DFT results

Formula & Symmetry & Case & Method & Remark & Surface energy [J/m²] & experimental value \\
\hline
(110) tetragonal V2MnCo surface & #123 & 8.1 Å film & MACE-MPA-0 (machine-learned potential) & - & 2.3 & - \\
TiMo5 & P4/mmm & (101) surface, 6.0 Å film & LDA & doubtful: it includes the strain energy of another functional's geometry & 3.7 & - \\
(001) titanium(III) nitride surface & - & 8.4 Å film & WC & doubtful: it includes the strain energy of another functional's geometry & 1.5 & - \\
(100) monoclinic NbW2CN2 surface & #5 & 9.1 Å film & PBE & doubtful: it includes the strain energy of another functional's geometry & 3.0 & - \\
beta-Ge3N4 & P63/m & (0001) surface, 6.2 Å film & PET-OMAD-S (machine-learned potential) & - & 2.0 & - \\
YSc2N3 & P-3m1 & (10-10) surface, 8.4 Å film & PET-OMat-S (machine-learned potential) & - & 2.7 & - \\
TaNbSe8 & P422 & (110) surface, 12.5 Å film & PET-OMat-S (machine-learned potential) & - & 0.0 & - \\
(100) tetragonal MoCoNiSi6 surface & #107 & 7.3 Å film & PBE & - & 1.4 & - \\
(110) orthorhombic PbSnS2 surface & #26 & 5.9 Å film & PBE & - & 0.1 & - \\
BeTiB & P-6m2 & (11-20) surface, 4.9 Å film & PBE & - & 3.4 & - \\
Ga2CO & P3m1 & (11-20) surface, 5.0 Å film & MACE-MPA-0 (machine-learned potential) & - & 0.9 & - \\
(010) α-PbO2-type titanium(IV) oxide surface & - & 5.4 Å film & SevenNet-0 (machine-learned potential) & - & 0.6 & TiO2 (rutile, P42/mnm): mean surface energy 2.2 J/m² (anhydrous surface) \\